Calculated properties

Y3Sc7 in C2/m, (110) surface, 9.0 Å film
functional: HSE06
remark: doubtful: it includes the strain energy of another functional's geometry
E_surf: 1.15 J/m²

Sc2NO in C2/c, (001)-oriented surface, thickness t = 4.4 Å
functional: r2SCAN+D3(BJ)
work function: 2.41 eV